DFT results

bare (10-10) β-Si3N4, S atom (bonded to H and C, and to Si of the surface) of intact adsorbed EtSH, adsorbed at an areal density of 0.76/nm²; r2SCAN on r2SCAN+rVV10 geometries; Bader charge on S in the ground state -0.19 e; Bader charge on S in the core-hole state, including the charge of the hole -0.16 e; screening electrons gained by the adsorbate with the core hole (Bader count, which overstates charge transfer) 0.22
a-HfO2 (6.7 OH/nm²), S atom (bonded to 2 O, and to O of the surface) of intact adsorbed SO2, adsorbed at an areal density of 0.84/nm²; r2SCAN on r2SCAN+rVV10 geometries (remark: one small patch, and a learned potential made the glass); Bader charge on S in the ground state 2.45 e; Bader charge on S in the core-hole state, including the charge of the hole 1.98 e; screening electrons gained by the adsorbate with the core hole (Bader count, which overstates charge transfer) 0.58